HSE06 predicts that BaLa₂Au (P4mm) has a calculated band gap of 0.00 eV.